At the r²SCAN ΔSCF on r²SCAN+rVV10 geometries level, a C atom (in a molecule with no bond to the surface; bonded to H, 2 C and Hf; one of 10 alike) of intact adsorbed HfCp2Me2 on amorphous SiO2 with 4.1 OH per nm² (coverage 0.69 per nm²) (remark: not checked against measurements; one small patch, and a learned potential made the glass; the surface is metastable, as it has a lower form) shows a core-level C 1s binding-energy shift (relative to C bonded to H, 2 C and Hf in gaseous HfCp2Me2) of -0.37 eV, an initial-state part of the C 1s shift (relative to C bonded to H, 2 C and Hf in gaseous HfCp2Me2) of 0.22 eV and a final-state (screening) part of the C 1s shift (relative to C bonded to H, 2 C and Hf in gaseous HfCp2Me2) of -0.59 eV.